Simulation summary

DFT-PBEsol predicts that Sb substituting for Nb (site 1 of 2) in NbSiC2 (P3m1) (1 in 8) has a near-Fermi-level density of states (DOS, window half-width ≈ 0.4 eV) of 0.364 states/eV per atom.
HSE06@PBE gives the (100) surface of SiO2 (I41/amd) (5.3 Å film) a theoretical VBM–CBM gap of 5.94 eV. When bulk SiO2 (phase not stated) is measured, the band gap is 9.0 eV (300 K).
DFT-PBE gives a neutral Cu monovacancy in Ba2LaCu2TaO8 (P4/mmm, tetragonal) (28-atom cell) a near-Fermi-level density of states (DOS, window half-width ≈ 0.4 eV) of 0.261 states/eV per atom.
DFT (LDA) predicts that InGaNAs (P3m1, trigonal) (remark: doubtful: it includes the strain energy of another functional's geometry) has a heat of formation of -0.14 eV atom⁻¹.